ScF3(100), fivefold site, top Sc atom (originally bonded to 5 F) carrying 2 CO, 1.62 nm^2 surface supercell by r²SCAN+rVV10 (remark: a state may be metastable) -> Bader charge of the Sc atom 2.26 e, total Bader charge on the ligands 0.05 e, Sc atom outward displacement -0.05 Å, shortest scandium–surface bond length 1.99 Å, number of surface bonds retained by the Sc atom 5
alpha-Si3N4, Sc_Si defect, Wyckoff position 6c, coordinated by 4 N at an average distance of 1.74 Å by DFT-r2SCAN (remark: this charge state isn't settled; may be far off, from a poor partition) -> Bader charge of the Sc atom in charge state -3 1.91 e